[scalar-relativistic r²SCAN] free pair of neutral beryllium and strontium atoms, head-on approach along the lowest potential curve found, at the stated c.m. energy (remark: not checked against measurements): r_min at 1000 eV = 0.3438 Å, r_min at 3000 eV = 0.2009 Å
[scalar-relativistic MP2] free pair of neutral lithium and rhenium atoms, head-on approach along the lowest potential curve found, at the stated c.m. energy (remark: not checked against measurements; lacks spin-orbit coupling, which matters here): r_min at 1 eV = 1.940 Å, r_min at 3 eV = 1.654 Å, r_min at 10 eV = 1.249 Å, r_min at 30 eV = 0.991 Å, r_min at 100 eV = 0.740 Å
[scalar-relativistic PBE0] free pair of neutral hydrogen and sodium atoms, head-on approach along the lowest potential curve found, at the stated c.m. energy (remark: not checked against measurements): r_min at 1 eV = 1.193 Å, r_min at 3 eV = 1.057 Å, r_min at 10 eV = 0.795 Å, r_min at 30 eV = 0.520 Å, r_min at 100 eV = 0.3238 Å, r_min at 300 eV = 0.1961 Å
[scalar-relativistic Hartree-Fock] free pair of neutral strontium and tellurium atoms, head-on approach along the lowest potential curve found, at the stated c.m. energy (remark: not checked against measurements): r_min at 1 eV = 2.337 Å, r_min at 3 eV = 2.195 Å, r_min at 10 eV = 1.932 Å, r_min at 30 eV = 1.613 Å, r_min at 100 eV = 1.258 Å, r_min at 300 eV = 0.960 Å
[scalar-relativistic ωB97M-V] free pair of neutral beryllium and titanium atoms, head-on approach along the lowest potential curve found, at the stated c.m. energy (remark: not checked against measurements): r_min at 1000 eV = 0.2835 Å, r_min at 3000 eV = 0.1628 Å
[scalar-relativistic CCSD(T)] free pair of neutral copper and gallium atoms, head-on approach along the lowest potential curve found, at the stated c.m. energy (remark: not checked against measurements): r_min at 1 eV = 1.724 Å, r_min at 3 eV = 1.628 Å, r_min at 10 eV = 1.447 Å, r_min at 30 eV = 1.235 Å
[scalar-relativistic r²SCAN] free pair of neutral hydrogen and potassium atoms, head-on approach along the lowest potential curve found, at the stated c.m. energy (remark: not checked against measurements): r_min at 1000 eV = 0.1303 Å, r_min at 3000 eV = 0.0615 Å
[scalar-relativistic MP2] free pair of neutral carbon and tungsten atoms, head-on approach along the lowest potential curve found, at the stated c.m. energy (remark: not checked against measurements): r_min at 300 eV = 0.638 Å, r_min at 1000 eV = 0.4383 Å, r_min at 3000 eV = 0.2916 Å
[scalar-relativistic Hartree-Fock] free pair of neutral iridium and bismuth atoms, head-on approach along the lowest potential curve found, at the stated c.m. energy (remark: not checked against measurements; lacks spin-orbit coupling, which matters here): r_min at 1 eV = 2.267 Å, r_min at 3 eV = 2.106 Å, r_min at 10 eV = 1.860 Å, r_min at 30 eV = 1.612 Å, r_min at 100 eV = 1.324 Å
[scalar-relativistic ωB97M-V] free pair of neutral arsenic and xenon atoms, head-on approach along the lowest potential curve found, at the stated c.m. energy (remark: not checked against measurements): r_min at 1000 eV = 0.673 Å, r_min at 3000 eV = 0.4738 Å
[scalar-relativistic Hartree-Fock] free pair of neutral scandium and titanium atoms, head-on approach along the lowest potential curve found, at the stated c.m. energy (remark: not checked against measurements): r_min at 10 eV = 1.562 Å, r_min at 30 eV = 1.247 Å, r_min at 100 eV = 0.944 Å, r_min at 300 eV = 0.708 Å, r_min at 1000 eV = 0.487 Å, r_min at 3000 eV = 0.3251 Å
[scalar-relativistic CCSD(T)] free pair of neutral rhodium and barium atoms, head-on approach along the lowest potential curve found, at the stated c.m. energy (remark: not checked against measurements; less sure, as one determinant describes the pair poorly): r_min at 1 eV = 1.817 Å, r_min at 1000 eV = 0.722 Å
[scalar-relativistic ωB97M-V] free pair of neutral arsenic and antimony atoms, head-on approach along the lowest potential curve found, at the stated c.m. energy (remark: not checked against measurements): r_min at 1 eV = 1.843 Å, r_min at 3 eV = 1.774 Å, r_min at 10 eV = 1.626 Å, r_min at 30 eV = 1.417 Å, r_min at 100 eV = 1.142 Å, r_min at 300 eV = 0.904 Å
[scalar-relativistic ωB97M-V] an isolated pair of neutral Hf and Ta atoms, lowest electronic state found, head-on collision, by centre-of-mass energy (remark: not checked against measurements): r_min at 300 eV = 0.970 Å, r_min at 1000 eV = 0.749 Å, r_min at 3000 eV = 0.572 Å
[scalar-relativistic LDA] free pair of neutral vanadium and nickel atoms, head-on approach along the lowest potential curve found, at the stated c.m. energy (remark: not checked against measurements): r_min at 1000 eV = 0.513 Å, r_min at 3000 eV = 0.3538 Å
[scalar-relativistic r²SCAN] free pair of neutral gallium and molybdenum atoms, head-on approach along the lowest potential curve found, at the stated c.m. energy (remark: not checked against measurements): r_min at 1000 eV = 0.613 Å, r_min at 3000 eV = 0.4371 Å
[scalar-relativistic ωB97M-V] an isolated pair of neutral K and Xe atoms, lowest electronic state found, head-on collision, by centre-of-mass energy (remark: not checked against measurements): r_min at 1 eV = 2.710 Å, r_min at 3 eV = 2.358 Å, r_min at 10 eV = 1.962 Å, r_min at 30 eV = 1.586 Å, r_min at 100 eV = 1.195 Å, r_min at 300 eV = 0.880 Å
[scalar-relativistic MP2] free pair of neutral aluminum and lanthanum atoms, head-on approach along the lowest potential curve found, at the stated c.m. energy (remark: not checked against measurements): r_min at 1 eV = 2.075 Å, r_min at 3 eV = 1.931 Å, r_min at 10 eV = 1.686 Å, r_min at 30 eV = 1.421 Å, r_min at 100 eV = 1.094 Å, r_min at 300 eV = 0.796 Å
[scalar-relativistic CCSD(T)] an isolated pair of neutral Se and In atoms, lowest electronic state found, head-on collision, by centre-of-mass energy (remark: not checked against measurements): r_min at 1000 eV = 0.659 Å, r_min at 3000 eV = 0.4679 Å
[scalar-relativistic ωB97M-V] free pair of neutral lutetium and osmium atoms, head-on approach along the lowest potential curve found, at the stated c.m. energy (remark: not checked against measurements): r_min at 300 eV = 0.973 Å, r_min at 1000 eV = 0.754 Å, r_min at 3000 eV = 0.575 Å
[scalar-relativistic Hartree-Fock] an isolated pair of neutral As and Rh atoms, lowest electronic state found, head-on collision, by centre-of-mass energy (remark: not checked against measurements): r_min at 3000 eV = 0.4561 Å
[scalar-relativistic Hartree-Fock] an isolated pair of neutral Li and Bi atoms, lowest electronic state found, head-on collision, by centre-of-mass energy (remark: not checked against measurements; lacks spin-orbit coupling, which matters here): r_min at 1 eV = 2.062 Å, r_min at 3 eV = 1.809 Å, r_min at 10 eV = 1.446 Å, r_min at 30 eV = 1.109 Å, r_min at 100 eV = 0.813 Å
[scalar-relativistic r²SCAN] an isolated pair of neutral Rh and In atoms, lowest electronic state found, head-on collision, by centre-of-mass energy (remark: not checked against measurements): r_min at 1000 eV = 0.705 Å, r_min at 3000 eV = 0.508 Å
[scalar-relativistic MP2] free pair of neutral nickel and indium atoms, head-on approach along the lowest potential curve found, at the stated c.m. energy (remark: not checked against measurements; far from CCSD(T), as second order isn't enough): r_min at 1 eV = 1.750 Å, r_min at 3 eV = 1.682 Å, r_min at 10 eV = 1.536 Å